DFT results

Calculations on Ge on the Al site (site 1 of 2) in ScInAl2S6 (R3) (1 in 8) with GGA-PBEsol (remark: doubtful) yield a substitution energy of 2.4 eV.
Calculations on Cd on the Al site (site 1 of 3) in ordered Ga0.25Al0.75N (Pm) (1 in 12) with r²SCAN yield a cell parameter a of 5.061 Å, a unit-cell parameter b of 3.161 Å, a c of 5.480 Å, an avg. dopant–NN distance (4 neighbors) of 2.182 Å and a ΔV_atom/V_atom of 2.923 %.